Computed values

We ran rev-vdW-DF2 on atomic N adsorbed on Ru(0001) precovered with 2.9 PF3 per nm² (1.02 nm² cell) and found that its shortest interfacial N–Ru bond, adsorbate N to surface Ru is 1.91 Å.